Computed values

## SrYCuS3 (#11), (010) facet, 3.9 Å film
PBEsol results
CBM depth below vacuum: 2.88 eV

## scandium oxyiodide (ScOI), free-standing 2D crystal
r2SCAN+SOC results
CBM depth below vacuum: 3.69 eV

## KNa2P (#225), (110) facet, 10.1 Å film
LAK results
CBM depth below vacuum: 2.14 eV

## TiGeTe4 (#36), free-standing 2D crystal, 1 layer
r2SCAN+D3(BJ) results
CBM depth below vacuum: 4.12 eV